Computed values

DFT-r2SCAN run on La6Al14Sn18Ge2Sb19 (space group P-3m1) finished: shear modulus of elasticity = 29 GPa, E = 73 GPa